First-principles data

- a-SiO₂/largely crystalline HfO₂ stack with a dipole layer of 75% V/25% Sn oxide: r²SCAN (remark: a learned potential made the glass) threshold shift -0.144 V, added thickness 3.389 Å, energy per cation from its crystalline oxide 0.052 eV